Simulation summary

r2SCAN+rVV10 run on α-In2Se3-type monolayer of Al2Se3 at the transition state of uniform reversal with its dipole like the polar form's, CN4 metal down, CN6 metal up, applied field D/ε0 normal to the layer, upward positive, frozen atoms (remark: not checked against measurements) finished: total energy referenced to the polar configuration, both at -2 V/nm = 171.36 meV per 5-atom cell, total energy referenced to the polar configuration, both at -1 V/nm = 158.09 meV per 5-atom cell, total energy referenced to the polar configuration, both at -0.4 V/nm = 150.18 meV per 5-atom cell, total energy referenced to the polar configuration, both at 0 V/nm = 144.93 meV per 5-atom cell, total energy referenced to the polar configuration, both at 0.4 V/nm = 139.70 meV per 5-atom cell, total energy referenced to the polar configuration, both at 1 V/nm = 131.88 meV per 5-atom cell